PBEsol on r2SCAN geometries run on dimolybdenum carbide (#60), Ag in solid solution, chemical-potential range limited by precipitation of the pure elements or by vacancies forming spontaneously, without other compounds as competing phases (remark: the same calculation in r2SCAN missed its lab check) finished: equilibrium activation energy of diffusion by Mo vacancies, from its most stable site (Mo-rich) = 5.52 eV, equilibrium activation energy of diffusion by Mo vacancies, from its most stable site (C-rich) = 5.22 eV
r2SCAN on HSE06 geometries run on monoclinic zirconia, Al–C complex (AlZr–CO), q = 0, S = 1/2, 3-fold coordinated O site with a mean Zr–O distance of 2.09 Å, approximate C1 symmetry (remark: this charge is never the stable one) finished: net spin on all the Al atoms = 0.00 electrons, net spin on all the C atoms = 0.72 electrons, net spin on all the O atoms = 0.22 electrons, net spin on all the Zr atoms = 0.06 electrons
HSE06 run on C-type scandium oxide, vacancy-mediated In diffusion on the Sc sublattice, path: the lowest for long-range travel, charge -3 (remark: a rival form or path lies close; not checked against measurements) finished: lowest principal value of the saddle's elastic dipole less the ground state's orientation average (positive if it expands the crystal) = -8.4 eV, middle principal value of the saddle's elastic dipole less the ground state's orientation average (positive if it expands the crystal) = 2.2 eV, highest principal value of the saddle's elastic dipole less the ground state's orientation average (positive if it expands the crystal) = 5.5 eV
DD-PBE0 on HSE06 geometries run on wurtzite gallium nitride, Rh at an interstitial site (Rhᵢ), charge +1, spin 1, about C3v symmetry, nucleus: N with 4 Ga at 1.94 to 2.05 Å and 1 Rh at 2.42 Å, 2.42 Å from the atom with the most spin, mean of 3 alike finished: isotropic ¹⁴N hyperfine coupling a = 18.9 MHz, axial ¹⁴N hyperfine coupling b (A∥ = a + 2b) = 2.41 MHz, quadrupole coupling eQVzz/h of ¹⁴N = -0.58 MHz, net spin on the atom (in its Voronoi cell) = 0.093 electrons
harmonic transition-state theory on rev-vdW-DF2 run on cyclo[CH(O)CH₂CH₂CHCHCH₂CH₂CH]* + O* → cyclo[CCH(O)CH₂CH₂CHCHCH₂CH₂]* + OH* on Ir(100) (remark: this method missed its lab check on barriers) finished: log10 of the forward rate constant in s⁻¹ (200 °C, per site at unit coverages) = 6.1, log10 of the forward rate constant in s⁻¹ (300 °C, per site at unit coverages) = 7.3, log10 of the forward rate constant in s⁻¹ (400 °C, per site at unit coverages) = 8.2, log10 of the backward rate constant in s⁻¹ (300 °C, per site at unit coverages) = -1.1
r2SCAN with HSE06 band edges run on ordered Sc₀.₁₂₅Al₀.₈₇₅N (#8), Ca on the Sc site (CaSc), chemically ordered alloy (remark: a further charge may be stable; this method missed its lab check) finished: highest stable charge = 0.00 e, lowest stable charge = -1 e
PBEsol with a finer k-mesh on r2SCAN+rVV10 geometries run on orthorhombic (Pca2_1) Hf₀.₅Zr₀.₅O₂(001) ferroelectric capacitor with Mo(110) electrodes at zero bias, 8 cation planes thick, ordered alloy, bcc Mo strained to fit the film, single domain, polarization counted from cubic fluorite, with In in place of all the outermost cations and 1/2 O removed for each outermost cation at its top interface, polarized toward the top interface (remark: the same calculation in HSE06 missed its lab check; an interface reacted) finished: electron barrier (interface that the polarization points away from) = 1.46 eV, electron barrier (interface that the polarization points toward) = 2.04 eV, hole barrier (interface that the polarization points away from) = 2.59 eV, hole barrier (interface that the polarization points toward) = 2.01 eV
rev-vdW-DF2 run on H₂O(ads) on NiAl(100) with Al termination finished: shortest bond from adsorbate O to surface Al = 1.99 Å, O-H bond length within the adsorbate = 0.99 Å
HSE06 run on HfO2 (Pca21), Mg on Hf's site next to N on O's site, charge +2, spin 1/2, on the O site with 3 Hf at a mean 2.10 Å, about C1 symmetry, nucleus: O with 1 N at 1.34 Å, 1 Mg at 2.09 Å and 2 Hf at 2.39 to 2.83 Å, 1.34 Å from the atom with the most spin (remark: the electron may be partly the host's own) finished: principal ¹⁷O hyperfine value (smallest in size) = 12.9 MHz, principal ¹⁷O hyperfine value (middle in size) = 15.3 MHz, principal ¹⁷O hyperfine value (largest in size) = -95.7 MHz, core-polarization part of the isotropic ¹⁷O hyperfine coupling = 28.5 MHz
r2SCAN run on zirconium nitride (#225), compressed along the [100] axis, cell otherwise free to relax finished: transverse strain (perpendicular to the load and to [010], at 0.8% compressive strain) = 0.1 %, transverse strain (perpendicular to the load and to [010], at 2% compressive strain) = 0.4 %, transverse strain (perpendicular to the load and to [010], at 4% compressive strain) = 0.8 %, transverse strain (perpendicular to the load and to [010], at 6% compressive strain) = 1.2 %, transverse strain (perpendicular to the load and to [010], at 8% compressive strain) = 1.6 %, transverse strain (perpendicular to the load and to [010], at 10% compressive strain) = 2.2 %
HSE06 ΔSCF on r2SCAN+rVV10 geometries run on beta-Ga₂O₃ (010) (clean surface), surface Ga atom (bonded to 4 O; 0.7 Å below the adsorbate-free surface's top heavy atom) beside intact adsorbed MoF6, areal coverage of 0.73 per square nanometer (remark: its lab check passed, but had no case like this; the surface is metastable, as it has a lower form; partly dissociated, with a bond stretched by over 18%; its calibration, in a metal, may not carry over; at best metastable, as a reacted form is lower; a bond of the surface opens) finished: core-level Ga 2p3/2 binding energy (from the vacuum level of the adsorbate-free surface, calibrated to one measured line) = 1123.72 eV
ωB97M-V/SMD//B3LYP-D4 run on the aqueous cleavage of the Si-Sb bond of Si(OH)3-SbH2 (a cluster model of antimony-doped silicon) by HF, 3 further explicit waters, etchant at 1 mol/L, associative path (remark: this method missed its lab check) finished: electronic energy of the product complex relative to the separated reactants = -136.9 kJ/mol
r2SCAN+rVV10 run on a-SiOₓ (x = 1.75, Si₄₀O₇₀ model), reaction Si-Si + NH3 → Si-NH2 + H-Si of one molecule with one Si-Si bond, at one 2.3 Å bond picked for a low product, with the attacked Si bonded to 3 O and 1 Si, and the leaving Si to 3 O and 1 Si at angles of 110°, 110° and 111° to the bond, in the product (remark: the glass is a bond-switching model) finished: distance from the attacked Si to the leaving Si = 3.49 Å, distance from the attacked Si to the molecule's N = 1.67 Å, distance from the molecule's N to the transferred H = 4.06 Å, distance from the leaving Si to the transferred H = 1.43 Å
HSE06-D3(BJ)//r2SCAN+rVV10 run on Si(100)-(2×1), with one H on each dimer atom, etch step (*Si)2(*SiH)SiBr + HBr(g) → (*Si)(*SiH)SiBr2 + *SiH (HBr breaking the Si-Si back bond), 1.18 nm² cell (remark: not checked against measurements) finished: adsorption energy before reaction (negative if bound) = -0.25 eV, reaction energy (from the separated reactants to the product) = -0.07 eV
RPBE//rev-vdW-DF2 run on the reaction Mo((CH3)3CN)2Cl2* → Mo((CH3)3CN)Cl2* + (CH3)3CN* on Mo(110) precovered with 14.3 Zn per nm², 1.75 nm² cell (remark: the barrier may be far too high, as the top wasn't joined to the reactant; no saddle, as the path falls straight to the products) finished: energy of the proposed path's top relative to the gas-phase reactant = 2.09 eV
r2SCAN run on interstitial-type O defect near the boundary of non-crystalline HfO₂ on non-crystalline SiO₂, on the a-SiO₂ side, 4.0 Å from interface 1, bonds: 2 O at charge +2, 3 Hf at charge -2 (remark: one site in one model; a metastable level in HSE06; the defect moves or rebonds away from this site; its depth differs with its charge; the same calculation in HSE06 missed its lab check) finished: transition level above valence band of amorphous HfO2 (0/-1) = 0.87 eV
r2SCAN on HSE06 geometries run on 4H-silicon carbide (#186), Mo on the Si site (MoSi), 4H polytype, charge 0, spin 1, on the quasi-cubic site of Si, about C3v symmetry, nucleus: C with 3 Si at 1.87 Å and 1 Mo at 2.07 Å, 2.07 Å from the atom with the most spin (remark: in a test radical the isotropic part was over 25% off the all-electron value) finished: isotropic ¹³C hyperfine coupling a = -9.93 MHz, axial ¹³C hyperfine coupling b (A∥ = a + 2b) = -0.18 MHz
r2SCAN+rVV10 run on FE HfO₂(001) (Pca2_1) between Si-terminated WSi₂(001) plates with no voltage across them, 8 cation planes thick, tetragonal WSi2 strained to fit the film, abrupt single-domain model, polarization counted from cubic fluorite, polarized from bottom to top, with one O moved from the film's outermost layer into the electrode at the top interface, one per 52 Å², neutral cell (remark: not checked against measurements) finished: number of electrons that the defect gives the bottom electrode's own atoms (Bader) = 0.13, number of electrons that the defect gives the top electrode's own atoms (Bader) = -1.15, Bader charge of the moved O = -1.60 e, depth of the moved O past the electrode's first metal plane = 2.13 Å
ωB97X-D3(BJ) run on the reactant complex of the gas-phase oxidative addition Ir(EtCp) + HBr → IrH(EtCp)Br, triplet finished: entropy at 298 K and 1 bar relative to the separated reactants = -137.6 J/(mol K), total Hirshfeld charge on the first reactant's atoms = -0.20 e, net spin population on the first reactant's atoms = 1.91
r2SCAN with HSE06 band edges + a polaron self-interaction correction run on ordered In₀.₂₅Al₀.₇₅P (#215), Sr on the In site (SrIn), atomically ordered alloy, growth limit most favourable to defect formation, strontium and indium chemical potentials of -2.39 and -0.52 eV, respectively, measured from the elements (remark: not checked against measurements) finished: formation energy with Fermi level at valence band top (charge 0) = 3.20 eV
r2SCAN run on CuAu-I ordered In₀.₅Ga₀.₅As, C–C complex (CAs–CAs), In and Ga in alternate (001) planes (the real alloy is mostly random), charge +2, C1 symmetry, atom: the other of the defect's two C, with 1 C and 1 Ga as neighbours finished: single-atom (Einstein) wavenumber (stiffest axis, with all other atoms held) = 1389 cm-1, single-atom (Einstein) wavenumber (middle axis, with all other atoms held) = 271 cm-1, single-atom (Einstein) wavenumber (softest axis, with all other atoms held) = 235 cm-1
HISS run on an O vacancy with added F near the interface of amorphous HfO2 on amorphous Al2O3, 5.5 Å into the amorphous HfO2 from interface 1 (remark: one site in one model; shallow levels aren't counted; includes a wider rearrangement of the stack) finished: stable charge across the gap of amorphous HfO2 = 1 e
B3LYP-D4/C-PCM run on first transition state in the aqueous cleavage of the Zr-O bond of ZrF3-OSi(OH)3 (a cluster model of a silicate of Zr) by HF, 3 further explicit waters, etchant at 1 mol/L, a path on which the metal first binds the new group; at this point: Zr-F forms and H transfer finished: Zr-O distance (bond to the leaving group) = 2.028 Å, magnitude of the imaginary frequency = 69 cm-1, Zr-F distance (forming bond) = 2.922 Å, angle between the forming bond and the bond to the leaving group = 70 degrees
r2SCAN run on ditungsten carbide (#162), vacancy-assisted Sn migration, substitutional on the W site, paired with V_W (remark: not checked against measurements; activation energies built on it missed their lab check) finished: migration barrier (within the (001) plane) = 3.72 eV, upper bound on the migration barrier (in all three dimensions) = 4.05 eV, top of the highest hop in which the guest moves (above the lowest guest-vacancy pair) = 3.72 eV